DFT results

Sr₂PbSnO₆ (C2/m) | PBE | avg. NN distance at the Sr site (12 neighbors): 2.980 angstrom
SrPbZr₂O₆ (Pmm2), in the unit cell of BaPbZr₂O₆ | LDA | avg. NN distance at the Sr site (12 neighbors): 2.911 angstrom